compound  symmetry  theory  wavelength (dip in reflectance) [nm]  reflectance (dip in reflectance) [%]
tetragonal Mg2AgSn  P4/mmm  r2SCAN  630  77